DFT results

1. the gas-phase reaction [LiEt]2 → 2 LiEt: a collision-limit estimate on PBE0-D3(BJ) (remark: not checked against measurements) log10 of an upper bound on the high-pressure rate constant in s⁻¹ at 200 °C -3.9, log10 of an upper bound on the high-pressure rate constant in s⁻¹ at 300 °C 0.0, log10 of an upper bound on the high-pressure rate constant in s⁻¹ at 400 °C 2.7